Within scalar-relativistic r2SCAN, the isolated neutral Ni–Lu diatomic system (lowest electronic state found, classical scattering by the repulsive part of the potential, Ni striking Lu at rest, by laboratory energy) (remark: not checked against measurements) is found to have an elastic stopping cross section at 134 eV of 196 eV Å², an elastic stopping cross section at 401 eV of 389 eV Å², an elastic stopping cross section at 1335 eV of 768 eV Å² and an elastic stopping cross section at 4006 eV of 1290 eV Å².
An O atom (neighbours Ga at 1.92 Å (which has 4 O), Ga at 1.97 Å (4 O), In at 2.26 Å (4 O); 2.54 Å from the defect) at an O vacancy (charge +1; the missing O was bonded to 3 In and 1 Ga; nearest metals In at 1.9 Å, In at 2.1 Å, Ga at 2.4 Å, In at 2.6 Å and In at 3.8 Å) in amorphous In-Ga oxide (In:Ga = 1:1) was studied in LAK on r2SCAN geometries (remark: not checked against measurements; a learned potential made the glass; this form is never the stable one in HSE06), where its ¹⁷O a_iso equals -54.4 MHz, its smallest-magnitude principal component of the oxygen-17 hyperfine interaction equals -44.4 MHz, its intermediate-magnitude principal value of the ¹⁷O hyperfine tensor equals -44.7 MHz and its ¹⁷O HFC tensor principal value of greatest magnitude equals -74.2 MHz.
The band of the Si-O stretch of OH bonded to Si (mixed with the bend of OH bonded to Si; motion of the slab's own bonds; one mode per cell) at the reacting site before the step Hf-O-H* + SiH3(NiPr2) → Hf-O-SiH3* + HNiPr2 (earlier: HfCl4 binds at O-H and loses Cl as HCl, then H2O replaces the grafted group's Cl with OH, releasing HCl (three times)) on α-cristobalite SiO2(101) with 4.9 single silanols per nm² (1.6 nm² cell) was studied in rev-vdW-DF2, where its avg. bond length (stretching bonds) equals 1.628 angstrom.
An H atom (neighbours Zn at 1.69 Å (which has 3 O), In at 2.05 Å (5 O); nearest O at 2.74 and 2.84 Å) at an O vacancy holding one H (charge +1; as H on metal; the missing O was bonded to 3 In and 1 Zn; nearest metals Zn at 2.1 Å, In at 2.1 Å, In at 2.6 Å, In at 3.1 Å and In at 3.2 Å) in amorphous In-Zn mixed oxide with a molar In-to-Zn ratio of 1:2 was studied in LAK on r2SCAN geometries (remark: such values missed their lab check, which had only other elements; a learned potential made the glass), where its ²H quadrupole coupling C_Q (eQV_zz/h) equals 0.056 MHz and its electric-field-gradient (EFG) asymmetry η equals 0.01.
w-AlN:Lu with Lu at 33.3% of cation sites ((0001) film at +2% biaxial strain, one quasi-random Al32Lu16N48 cell, lowest unconstrained path found for polarization reversal in 48 formula units) was studied in HSE06 on r2SCAN+rVV10 geometries (remark: not checked against measurements), where its energy barrier for polarization reversal equals 41.4 meV per formula unit.
An O atom (bonded to 1 In, 1 Ga and 2 Zn; 2.99 Å from the defect) at interstitial H (charge -1; as H on metal; nearest metals Ga at 1.7 Å, Zn at 1.9 Å, Ga at 2.4 Å, Ga at 2.6 Å and Ga at 3.2 Å) in amorphous InGaZnO4 (cooled at 3 K/ps) was studied in r²SCAN (remark: such values missed their lab check; a learned potential made the glass; usually not the lowest form at this charge), where its ¹⁷O C_Q equals -1.94 MHz and its electric-field-gradient (EFG) asymmetry η equals 0.87.
wurtzite Al₀.₇₅Sc₀.₂₅N doped with O (6.25% of anion sites), charge-compensated by cation vacancies (2.08% of cation sites) ((0001) film at -1% biaxial strain, one quasi-random Al35Sc12N45O3 cell) was studied in HSE06 on r2SCAN+rVV10 geometries (remark: this method missed its lab check), where its calculated Eg (counting any defect levels) equals 4.66 eV.
acid hydrolysis of the Ta–O bond in the Ta₂O₅ cluster model TaO(OH)₂-OTaO(OH)₂ by aqueous H₃O⁺ (1 further explicit water, etchant at 1 mol/L, hydrolysis) was studied in r2SCAN-D4/SMD//B3LYP-D4 (remark: this method missed its lab check; in ωB97M-V/SMD it lies below a neighboring minimum, so is no barrier from that side; includes the metal's uptake of water; the metal may hold too few waters; with so few waters the separated reactants lie too high, so the etchant seems too reactive; forms with a further bridge, which can be much lower, were left out), where its free energy change from the separate reactants to the Ta-O bond-breaking transition state at 25 °C equals 1.1 kJ mol⁻¹.